Computed values

At the DFT (r2SCAN) level, YZr4C4O (I4/m) shows a density of 6.42 g/cm³, an energy above competing phases of 50 meV/atom, a cohesive energy of 7.42 eV/atom and a states at Fermi level of 0.17 per eV per atom.

At the DFT (r2SCAN) level, BN (P42/mmc) shows a formation energy of 0.07 eV per atom. When BN (hexagonal (h-BN), P63/mmc) is measured, the formation enthalpy is -250.91 kJ/mol (298 K).

According to r2SCAN+U, BaCu3Sn4O12 (Im-3) has a volume of 11.6 Å³ per atom.

According to DFT (r2SCAN), TbAu3In2 (P63/mmc) has a bulk modulus of 98 GPa.

According to DFT (r2SCAN), the (1 1 0) surface plane of Tl3TaO4 (I-43m) (alternative termination) (remark: perhaps lowered by a distortion) has a surface energy of 0.43 J/m².

At the the Bethe-Salpeter equation (on r2SCAN's bands) level, NaNO2 (Imm2) shows a binding energy of the lowest singlet exciton by the Bethe-Salpeter equation of 4.425 eV, a height of the first bright exciton above the lowest singlet of 2854 meV, a separation of the lowest singlet from the first that isn't dark of 0.000 meV, a total oscillator strength of the first bright exciton of 0.22 per nm³, a best-polarised oscillator strength of the first bright exciton of 0.7 per nm³ and a height of the lowest singlet exciton above the lowest triplet of 1071.0 meV.

According to r2SCAN+rVV10, TiGe3Se6 (R3) has a formation energy of -0.53 eV per atom.

At the r2SCAN+rVV10 level, the (1 1 -1) surface plane of (C2H6)(CH4)(HCl)2(PClF2) (P1) (remark: perhaps lowered by a distortion) shows a surface energy of 0.07 J/m².

According to r2SCAN+U, NaAgCu2O4 (P2/m) has a formation energy of -0.80 eV per atom.

According to hybrid DFT (HSE06), LiHfPtGa (F-43m) has a formation energy of -0.95 eV per atom.

According to r2SCAN, on the structure from r2SCAN, of the electrons alone, at long wavelengths, orthorhombic CaTiO3 (Pnma) has a refractive index in r2SCAN of 2.375 and a birefringence in r2SCAN of 0.014. When CaTiO3 (Pnma) is measured, the refractive index is 2.38 (perovskite, at 589 nm, single value) and the size of the birefringence is 0.017 (perovskite, at 589 nm).

According to r2SCAN with the gap of HSE06, with independent particles, CdZn2MoN4 (Pmn21) has a film's extinction coefficient k at 193 nm of 1.65 and a film's refractive index n at 193 nm of 2.62.

At the r2SCAN+rVV10 level, PbPo (P63/mmc) shows a computed band gap of 0.00 eV.

At the r2SCAN's bands fitted to HSE06's (with spin-orbit coupling) level, Cu2MoO4 (C2/c) (temperature: 900, bands: hse06, carriers: electrons, doping: 19) shows a band gap of the bands used, in HSE06 with spin-orbit coupling of 2.36 eV.

At the DFT (r2SCAN) level, MgMo2O7 (P21) shows a shear modulus of 16 GPa and a Young's modulus of 39 GPa.

According to HSEsol, inverse spinel MgIn2O4 (P4122) has a computed least direct gap of 3.14 eV, a density of 6.19 g/cm³ and an energy above competing phases of 27 meV/atom.

According to DFT (r2SCAN), NiCu2Al6 (I4/mmm) has a formation energy of -0.30 eV per atom.

According to r2SCAN+rVV10, Hg3In6P7Se2 (Imm2) has a density of 5.90 g/cm³, an energy above competing phases of 69 meV/atom, a cohesive energy of 2.92 eV/atom and a states at Fermi level of 0.29 per eV per atom.

According to DFT (r2SCAN), LiBiS2 (I41/amd) has a bulk modulus of 53 GPa.

At the DFT (r2SCAN) level, the (1 1 1) surface plane of MnFeSi2 (Fm-3m) shows a work function of 3.88 eV.

At the the Bethe-Salpeter equation (on r2SCAN's bands) level, Cd(NH3)2Cl2 (Cmm2) shows a binding energy of the lowest singlet exciton by the Bethe-Salpeter equation of 0.617 eV, a height of the first bright exciton above the lowest singlet of 388 meV, a separation of the lowest singlet from the first that isn't dark of 388 meV and a height of the lowest singlet exciton above the lowest triplet of 373.8 meV.

At the r2SCAN+rVV10 level, Na2PO3 (C2/m) shows a density of 2.71 g/cm³, an energy above competing phases of 33 meV/atom and a cohesive energy of 4.70 eV/atom.

At the DFT (r2SCAN) level, BeGa2O4 (Pnma) shows a share of the positive part of the expansion at 300 K that modes with a negative Grüneisen parameter cancel, by r2SCAN of 0.00 % and a mean linear thermal expansion at 300 K in the full quasi-harmonic approximation by r2SCAN of 6.9 10⁻⁶/K.

At the DFT (r2SCAN) level, the (1 0 0) surface plane of Be3SiP2Se2 (P-4m2) (remark: may be polar) shows a surface energy of 0.96 J/m².

According to HSE06+D3, gamma-ZnCl2 (remark: with a line 70% as strong at 89 cm⁻¹) has a frequency of the strongest Raman line in HSE06 of 255 cm⁻¹.

According to DFT (r2SCAN), Ta5AlGe2 (I4/mcm) has a bulk modulus of 207 GPa.

According to r2SCAN+U, Cu3GeTa2NbO11 (C2221) has a bulk modulus of 202 GPa.

At the Boltzmann equation in PET-MAD, on a structure that the potential relaxed and DFT didn't level, HfO (P-62m) (temperature: 300) (remark: without scattering by electrons) shows a mean lattice thermal conductivity at 300 K by the Boltzmann equation in a learned potential of 42.83 W/(m K), a lattice thermal conductivity in its best direction at 300 K by the Boltzmann equation in a learned potential of 50.03 W/(m K), a lattice thermal conductivity in its worst direction at 300 K by the Boltzmann equation in a learned potential of 39.22 W/(m K), a ratio of the best direction's lattice thermal conductivity to the worst's at 300 K by the Boltzmann equation in a learned potential of 1.28, a mean lattice thermal conductivity with one isotope of each element at 300 K by the Boltzmann equation in a learned potential of 49.05 W/(m K) and a lattice thermal conductivity along a at 300 K by the Boltzmann equation in a learned potential of 39.22 W/(m K).

At the DFT (r2SCAN) level, BeScAlTiO6 (P212121) (temperature: 300) shows a lattice thermal conductivity along c at 300 K by the Boltzmann equation in r2SCAN of 9.50 W/(m K).

According to DFT (PBEsol), the (0001) surface plane of RuPt (P-6m2) has a surface energy of 2.36 J/m².

At the r2SCAN+rVV10 level, the (201) surface of Sr2HfTe4 (Pbam) shows an ionization potential of 4.60 eV.

At the r2SCAN, for the best-conducting or the mean polarisation level, Ho3MgBi5 (P63/mcm) (remark: above a zero of ε1 at 1.30 eV that is too damped to count) shows an energy of the lowest plasmon for the best-conducting or the mean polarisation of 14.31 eV.